DFT results

Ag3AuIn8 (space group I4/m); BEEF-vdW (remark: doubtful: it includes the strain energy of another functional's geometry); energy per atom referenced to the P422 atomic arrangement 0.259 meV/atom